Formula; Space group; Method; Remark; Result
Ga1 Rb1 Te2; #194; PET-OMat-S (machine-learned potential); -; "elastic stiffness coefficient c11 12.25 GPa; elastic stiffness coefficient c12 52.20 GPa; elastic stiffness coefficient c13 15.55 GPa; elastic stiffness coefficient c33 53.96 GPa; elastic stiffness coefficient c44 9.22 GPa"
In1 Sc1 Sn1; #216; PBEsol; doubtful: the cell is unstable against strain in DFT; "elastic stiffness coefficient c11 34.11 GPa; elastic stiffness coefficient c12 56.17 GPa; elastic stiffness coefficient c44 -21.40 GPa"
As1 P1 S4; #82; PET-OMAD-S (machine-learned potential); doubtful: the cell is unstable against strain in DFT; "elastic stiffness coefficient c11 -205.3 GPa; elastic stiffness coefficient c12 244.6 GPa; elastic stiffness coefficient c13 10.28 GPa; elastic stiffness coefficient c33 15.02 GPa; elastic stiffness coefficient c44 -11.76 GPa"
fcc molybdenum; -; SCAN; doubtful: the cell is unstable against strain in DFT; "elastic stiffness coefficient c11 68.64 GPa; elastic stiffness coefficient c12 334.9 GPa; elastic stiffness coefficient c44 -45.33 GPa"
Hf2 O8 Sc1 Ta1; #82; MACE-MPA-0 (machine-learned potential); -; "elastic stiffness coefficient c11 372.8 GPa; elastic stiffness coefficient c12 132.0 GPa; elastic stiffness coefficient c13 76.50 GPa; elastic stiffness coefficient c33 286.5 GPa; elastic stiffness coefficient c44 7.86 GPa"
Pt7Sb; Fm-3m; GFN1-xTB (tight binding); -; "elastic stiffness coefficient c11 201.6 GPa; elastic stiffness coefficient c12 237.5 GPa; elastic stiffness coefficient c44 -23.33 GPa"
B2 PtAl; -; PET-OMAD-S (machine-learned potential); -; "elastic stiffness coefficient c11 167.7 GPa; elastic stiffness coefficient c12 193.5 GPa; elastic stiffness coefficient c44 82.84 GPa"
Ta; Fm-3m; PBE; doubtful: the cell is unstable against strain in DFT; "elastic stiffness coefficient c11 114.8 GPa; elastic stiffness coefficient c12 230.0 GPa; elastic stiffness coefficient c44 60.01 GPa"
MoMn3Zn4; P4/mmm; PET-OMat-S (machine-learned potential); -; "elastic stiffness coefficient c11 107.7 GPa; elastic stiffness coefficient c12 134.0 GPa; elastic stiffness coefficient c13 89.24 GPa; elastic stiffness coefficient c33 149.1 GPa; elastic stiffness coefficient c44 90.59 GPa"
As5 K3 O9; #157; r²SCAN; doubtful: the cell is unstable against strain in DFT; "elastic stiffness coefficient c11 32.80 GPa; elastic stiffness coefficient c12 11.41 GPa; elastic stiffness coefficient c13 2.91 GPa; elastic stiffness coefficient c33 23.15 GPa; elastic stiffness coefficient c44 -8.78 GPa"
Ni4 Si3 Ti1; #146; MACE-MPA-0 (machine-learned potential); -; "elastic stiffness coefficient c11 209.5 GPa; elastic stiffness coefficient c12 141.4 GPa; elastic stiffness coefficient c13 136.3 GPa; elastic stiffness coefficient c33 204.8 GPa; elastic stiffness coefficient c44 -2.99 GPa"
SrHgCl3; R3c; PET-MAD-S 1.6 (machine-learned potential); -; "elastic stiffness coefficient c11 30.91 GPa; elastic stiffness coefficient c12 39.61 GPa; elastic stiffness coefficient c13 29.27 GPa; elastic stiffness coefficient c33 34.86 GPa; elastic stiffness coefficient c44 7.15 GPa"
Cl2 Eu1 O2 Sn1; #99; MACE-MPA-0 (machine-learned potential); -; "elastic stiffness coefficient c11 118.7 GPa; elastic stiffness coefficient c12 29.07 GPa; elastic stiffness coefficient c13 27.43 GPa; elastic stiffness coefficient c33 72.69 GPa; elastic stiffness coefficient c44 -53.63 GPa"
Ag1 In1 O1 S1; #156; MACE-MPA-0 (machine-learned potential); -; "elastic stiffness coefficient c11 71.83 GPa; elastic stiffness coefficient c12 44.12 GPa; elastic stiffness coefficient c13 56.53 GPa; elastic stiffness coefficient c33 101.1 GPa; elastic stiffness coefficient c44 -1.02 GPa"
Ag1 N2 Ta1; #166; PET-OMAD-S (machine-learned potential); -; "elastic stiffness coefficient c11 369.9 GPa; elastic stiffness coefficient c12 132.2 GPa; elastic stiffness coefficient c13 103.7 GPa; elastic stiffness coefficient c33 196.6 GPa; elastic stiffness coefficient c44 -49.29 GPa"
Hf1 O4 Sn1; #115; PBE; doubtful: the cell is unstable against strain in DFT; "elastic stiffness coefficient c11 289.2 GPa; elastic stiffness coefficient c12 233.1 GPa; elastic stiffness coefficient c13 63.81 GPa; elastic stiffness coefficient c33 221.5 GPa; elastic stiffness coefficient c44 -179.8 GPa"